α-cristobalite SiO2(101) surface with 4.9 single silanol groups per nm², gain peak (mostly the O-H stretch of hydrogen-bonded OH bonded to Si) in the infrared difference spectrum (after less before, reacting groups only, field normal to the surface, 20 cm-1 line width) of the step O-H* + Hf(OEt)4 → O-Hf(OEt)3* + EtOH, cell area 1.6 nm²; r²SCAN+rVV10 (remark: not checked against measurements; the product may have lower forms); infrared intensity gained (per cell, as that of one line of the same height): 250 km/mol
otherwise H-terminated Si(111), gain peak (mostly the symmetric Si-H stretch of SiH2 bonded to Cl and Si) in the infrared difference spectrum (after less before, reacting groups only, field normal to the surface, 20 cm-1 line width) of the step SiH2Cl2(g) → SiH2Cl* + Cl* (at two neighbouring top atoms (bare Si and bare Si)), cell area 1.2 nm²; r²SCAN+rVV10 (remark: not checked against measurements; the product may have lower forms); infrared intensity gained (per cell, as that of one line of the same height): 5.3 km/mol